DFT results

gaseous [V(SH)4]2 | PBE0-D3(BJ) (remark: a ground state's spin is unsure) | electric dipole moment: 2.04 D | HOMO level: -6.74 eV | theoretical HOMO-LUMO separation: 2.74 eV | ZPE: 207.4 kJ/mol | S° at T = 298 K: 614 J/(mol K) | harmonic frequency of the strongest IR band: 407 1/cm
gaseous Ru(C2H4), name: (ethylene)ruthenium | ωB97M-V without VV10//ωB97X-D3(BJ) | μ: 2.01 D
gaseous RhHBr2 | PBE0-D3(BJ) (remark: a ground state's spin is unsure) | electric dipole moment: 2.41 D | HOMO level: -7.43 eV | theoretical HOMO-LUMO separation: 3.19 eV | ZPE: 24.0 kJ/mol | S° at T = 298 K: 332 J/(mol K) | harmonic frequency of the strongest IR band: 318 1/cm
gaseous [SiF2]2 | PBE0-D3(BJ) | electric dipole moment: 0.00 D | HOMO level: -7.33 eV | theoretical HOMO-LUMO separation: 3.90 eV | ZPE: 29.9 kJ/mol | S° at T = 298 K: 366 J/(mol K) | harmonic frequency of the strongest IR band: 833 1/cm
gaseous GaHF2, name: difluorohydridogallium | ωB97M-V without VV10//ωB97X-D3(BJ) | μ: 2.69 D
gaseous Ir(CO), name: carbonyliridium | ωB97M-V without VV10//ωB97X-D3(BJ) | μ: 2.90 D
an isolated pair of neutral S and Ru atoms, lowest electronic state found, positive if the Ru end is positive | scalar-relativistic r2SCAN | dipole moment at R = 1.2 Å: -0.02 D | dipole moment at R = 1.3 Å: -0.42 D | dipole moment at R = 1.4 Å: -0.01 D | dipole moment at R = 1.5 Å: 0.32 D | dipole moment at R = 1.6 Å: 1.70 D | dipole moment at R = 1.8 Å: 2.45 D
gaseous Ga(C6H15N)Br3 (C6H15N has SMILES CCN(CC)CC), from the crystal with space group Pna21, 4 formula units per primitive cell, hypothetical packing copied from the Al analogue, an ordered model of a disordered crystal | rev-vdW-DF2 | dipole moment μ: 7.21 D | mean Ga-Br bond length: 2.334 Å | mean Ga-N bond length: 2.120 Å
gaseous SiH2(OH2) | PBE0-D3(BJ) | electric dipole moment: 4.26 D | HOMO level: -5.73 eV | theoretical HOMO-LUMO separation: 4.31 eV | ZPE: 104.1 kJ/mol | S° at T = 298 K: 276 J/(mol K) | harmonic frequency of the strongest IR band: 1985 1/cm
isolated neutral Kr–Zr atom pair, lowest electronic state found, positive when Zr carries the partial positive charge | scalar-relativistic r2SCAN | dipole moment at R = 1.3 Å: -0.48 D | dipole moment at R = 1.4 Å: -0.13 D | dipole moment at R = 1.5 Å: -0.05 D | dipole moment at R = 1.6 Å: -0.15 D | dipole moment at R = 1.8 Å: -1.13 D | dipole moment at R = 2 Å: -1.68 D
gaseous HfF4(SMe2), name: (dimethyl sulfide)tetrafluorohafnium | ωB97M-V without VV10//ωB97X-D3(BJ) | μ: 5.29 D
gaseous RhCl3 | PBE0-D3(BJ) (remark: a ground state's spin is unsure) | dipole moment μ: 1.58 D | HOMO energy: -8.13 eV | theoretical HOMO/LUMO gap, ΔE(H-L): 3.37 eV | zero-point energy: 9.2 kJ/mol | standard-state entropy at 298 K: 338 J/(mol K)
gaseous C3H9B (SMILES CB(C)C), from the crystal with space group C2/c, 4 formula units per primitive cell | rev-vdW-DF2 | dipole moment μ: 0.04 D | lowest harmonic wavenumber: 31 1/cm | mean B-C bond length: 1.572 Å
gaseous BBr2SiBrCl2 | ωB97X-D3(BJ) | dipole moment μ: 0.96 D
gaseous SiH3(iBu) | PBE0-D3(BJ) | electric dipole moment: 0.92 D | HOMO level: -8.42 eV | theoretical HOMO-LUMO separation: 8.23 eV | ZPE: 384.4 kJ/mol | S° at T = 298 K: 359 J/(mol K) | harmonic frequency of the strongest IR band: 2206 1/cm
isolated neutral P–Kr atom pair, lowest electronic state found, positive when Kr carries the partial positive charge | scalar-relativistic r2SCAN | dipole moment at R = 1.8 Å: 3.77 D | dipole moment at R = 2 Å: 3.53 D | dipole moment at R = 2.2 Å: 3.16 D | dipole moment at R = 2.4 Å: 1.82 D | dipole moment at R = 2.6 Å: 1.32 D | dipole moment at R = 2.8 Å: 0.90 D
an isolated pair of neutral Mg and Sn atoms, lowest electronic state found, positive if the Sn end is positive | scalar-relativistic r2SCAN | dipole moment at R = 0.2 Å: -1.37 D | dipole moment at R = 0.25 Å: -2.22 D | dipole moment at R = 0.3 Å: -0.09 D | dipole moment at R = 0.35 Å: 0.30 D | dipole moment at R = 0.4 Å: 0.26 D | dipole moment at R = 0.45 Å: 0.90 D
gaseous AlCl2 | PBE0-D3(BJ) | electric dipole moment: 1.49 D | HOMO level: -6.72 eV | theoretical HOMO-LUMO separation: 3.38 eV | ZPE: 7.0 kJ/mol | S° at T = 298 K: 290 J/(mol K) | harmonic frequency of the strongest IR band: 571 1/cm
isolated neutral F–Os atom pair, lowest electronic state found, positive when Os carries the partial positive charge | scalar-relativistic r2SCAN | dipole moment at R = 0.2 Å: 0.34 D | dipole moment at R = 0.25 Å: -0.17 D | dipole moment at R = 0.3 Å: 1.00 D | dipole moment at R = 0.35 Å: 0.85 D | dipole moment at R = 0.4 Å: 0.55 D | dipole moment at R = 0.45 Å: -0.10 D
gaseous CuCp(CNMe), CNMe: methyl isocyanide | PBE0-D3(BJ) | electric dipole moment: 6.03 D | HOMO level: -5.53 eV | theoretical HOMO-LUMO separation: 5.06 eV | ZPE: 343.2 kJ/mol | S° at T = 298 K: 418 J/(mol K) | harmonic frequency of the strongest IR band: 2287 1/cm
an isolated pair of neutral H and Hf atoms, lowest electronic state found, positive if the Hf end is positive | scalar-relativistic r2SCAN | dipole moment at R = 0.07 Å: 0.09 D | dipole moment at R = 0.1 Å: 0.15 D | dipole moment at R = 0.125 Å: 0.18 D | dipole moment at R = 0.15 Å: 0.21 D | dipole moment at R = 0.2 Å: 0.25 D | dipole moment at R = 0.25 Å: -0.01 D
gaseous Li(dmae), dmae: 2-dimethylaminoethoxo | PBE0-D3(BJ) | electric dipole moment: 5.48 D | HOMO level: -5.35 eV | theoretical HOMO-LUMO separation: 4.72 eV | ZPE: 379.7 kJ/mol | S° at T = 298 K: 359 J/(mol K) | harmonic frequency of the strongest IR band: 1164 1/cm
isolated neutral S–Fe atom pair, lowest electronic state found, positive when Fe carries the partial positive charge | scalar-relativistic r2SCAN | dipole moment at R = 0.2 Å: -5.14 D | dipole moment at R = 0.25 Å: -4.29 D | dipole moment at R = 0.3 Å: -4.37 D | dipole moment at R = 0.35 Å: -3.35 D | dipole moment at R = 0.4 Å: -1.82 D | dipole moment at R = 0.45 Å: 5.00 D
gaseous TiBr3, name: titanium tribromide | ωB97M-V without VV10//ωB97X-D3(BJ) | μ: 0.00 D
gaseous SeMe(OiPr) | PBE0-D3(BJ) | electric dipole moment: 1.75 D | HOMO level: -6.19 eV | theoretical HOMO-LUMO separation: 5.58 eV | ZPE: 355.1 kJ/mol | S° at T = 298 K: 388 J/(mol K) | harmonic frequency of the strongest IR band: 1146 1/cm
gaseous SnCl2(NH2)2, name: diamidodichlorotin | ωB97M-V without VV10//ωB97X-D3(BJ) | μ: 1.76 D
gaseous TiCl3(NSi2H6), name: trichloro(disilylamido)titanium | ωB97M-V without VV10//ωB97X-D3(BJ) | μ: 2.36 D
gaseous GaEt3(C2H4) | PBE0-D3(BJ) | electric dipole moment: 1.29 D | HOMO level: -6.60 eV | theoretical HOMO-LUMO separation: 5.88 eV | ZPE: 648.7 kJ/mol | S° at T = 298 K: 524 J/(mol K) | harmonic frequency of the strongest IR band: 3025 1/cm
gaseous BMe2(iPr), name: isopropyldimethylborane | ωB97M-V without VV10//ωB97X-D3(BJ) | μ: 0.09 D
gaseous Hf(OMe)4(SMe2) | PBE0-D3(BJ) | electric dipole moment: 1.75 D | HOMO level: -6.85 eV | theoretical HOMO-LUMO separation: 6.60 eV | ZPE: 635.8 kJ/mol | S° at T = 298 K: 665 J/(mol K) | harmonic frequency of the strongest IR band: 1220 1/cm
gaseous AlMe3(AsH3) | PBE0-D3(BJ) | electric dipole moment: 2.91 D | HOMO level: -7.14 eV | theoretical HOMO-LUMO separation: 6.45 eV | ZPE: 341.6 kJ/mol | S° at T = 298 K: 439 J/(mol K) | harmonic frequency of the strongest IR band: 701 1/cm
gaseous SiH2Cl2, name: dichlorosilane (DCS) | ωB97M-V without VV10//ωB97X-D3(BJ) | μ: 1.17 D | isotropic static electronic polarizability: 8.01 Å³